Computed values

formula; symmetry; system; theory; E_vac − E_F [eV]
Sn2Ta; Fddd, #70; (010) surface; DFT-r2SCAN; 4.15
LaCoAl; P4/nmm; (001) surface; DFT-r2SCAN; 2.35